First-principles data

r2SCAN on HSE06 geometries predicts that the Mg_Si–S_O complex in alpha-quartz SiO2 (charge -1, spin 1/2, about C1 symmetry, nucleus: S with 1 Si at 2.08 Å and 1 Mg at 2.53 Å, part of the defect and with the most spin) (remark: the sign means little, as η is near 1) has a quadrupole coupling constant (QCC) eQV_zz/h for sulfur-33 of -35.3 MHz.